We ran PET-MAD-S 1.6 (machine-learned potential) on ZnCd2S2Se(0 1 0) (space group Imm2, #44) (6.1 Å film) and found that its surface energy σ is 0.5 J m-2. We ran r2SCAN meta-GGA on InScN2(10-10) (space group R-3m, #166) (5.6 Å film) (remark: doubtful: it includes the strain energy of another functional's geometry) and found that its surface energy σ is 2.8 J m-2. When the (010) surface of V2SbTeS (space group P21/m) (8.3 Å film) is calculated with MACE-MPA-0 (machine-learned potential), the surface energy σ is 0.6 J m-2. When wurtzite CdTe(10-10) (16.1 Å film) is calculated with SevenNet-0 (machine-learned potential), the surface energy σ is 0.2 J m-2. When Ge2ScSbTe5(0 1 0) (space group Cm, #8) (8.9 Å film) is calculated with DFT (PBE) (remark: doubtful: it includes the strain energy of another functional's geometry), the surface energy σ is 0.2 J m-2. When SrRbCO3F(11-20) (space group P-6m2, #187) (10.5 Å film) is calculated with DFT (PBEsol), the surface energy σ is 0.4 J m-2. When Co2CaAs2(1 0 0) (space group I4/mmm, #139) (6.0 Å film) is calculated with DFT (PBE), the surface energy σ is 1.1 J m-2. We ran PET-MAD-S 1.6 (machine-learned potential) on the (100) surface of PdSeS (space group Pca21) (11.7 Å film) and found that its surface energy σ is 0.7 J m-2.